When HBr/m-HfO2(-111) at a coverage of 5.3 HBr per nm², starting from the clean surface (1.31 nm² surface cell) is calculated with r²SCAN+rVV10 (remark: a rebuilt layer, which a real surface needn't reach; from a provisional projection), the mean ICOHP of the intact back bonds to O before the modification (surface Hf bonded to 1 Br of the added atoms) is -4.66 eV and the mean ICOHP of the intact back bonds to O after the modification (surface Hf bonded to 1 Br of the added atoms) is -4.45 eV.

We ran r²SCAN+rVV10 on initially clean anatase TiO2(101) after substitution of 3.4 O atoms per nm², each by 2 Br (1.16 nm² surface cell) (remark: from a provisional projection) and found that its mean ICOHP of the intact back bonds to O before the modification (surface Ti bonded to 1 Br of the added atoms) is -4.18 eV and its mean ICOHP of the intact back bonds to O after the modification (surface Ti bonded to 1 Br of the added atoms) is -4.42 eV.